DFT-PBEsol gives the band of the O-H stretch of weakly hydrogen-bonded OH bonded to Si (the higher in wavenumber of 2 such; 2 modes per cell) at the reacting site before the step O-H* + Si(nPr)Cl3 → O-Si(nPr)Cl2* + HCl on (101)-oriented alpha-cristobalite SiO2 with 4.9 Q3 Si-OH surface sites per nm² (A_cell = 1.6 nm²) (remark: not checked against measurements; rough, from few k-points) an in-plane infrared intensity I_x + I_y per cell of 790 km/mol.

HSE06 on r2SCAN geometries predicts that an O atom (bonded to 1 Ga and 3 Zn; 3.92 Å from the defect) at interstitial H (charge +1; as a hydroxyl; nearest metals Ga at 2.3 Å, In at 2.5 Å, Zn at 2.5 Å, In at 2.8 Å and In at 3.4 Å) in amorphous form of InGaZnO4 (remark: such values missed their lab check; a learned potential made the glass; includes a lasting rearrangement of the glass) has a ¹⁷O C_Q of -2.80 MHz.